Simulation summary

Q: What does r²SCAN give for Ag$_{3}$Zn$_{3}$Ga$_{2}$ (No. 12)?
A: The imaginary part of the dielectric constant due to interband transitions at 0.5 eV is 142, the imaginary part of the dielectric constant due to interband transitions at 0.75 eV is 99, the imaginary part of the dielectric constant due to interband transitions at 1 eV is 66, the imaginary part of the dielectric constant due to interband transitions at 1.25 eV is 47, the imaginary part of the dielectric constant due to interband transitions at 1.5 eV is 35 and the imaginary part of the dielectric constant due to interband transitions at 2 eV is 24.

Q: What does r²SCAN give for Zr3Se4 (Cmmm)?
A: The optical dielectric constant (real part, 633 nm) is -4.1 and the imaginary part of the dielectric function at 633 nm is 4.5.

Q: What does GW (G0W0@r²SCAN) give for grattarolaite (Fe$_{3}$O$_{3}$(PO$_{4}$))?
A: The calculated band gap is 3.4 eV.

Q: What does r²SCAN give for CeNiZn (P-62m)?
A: The bulk modulus B is 86 GPa.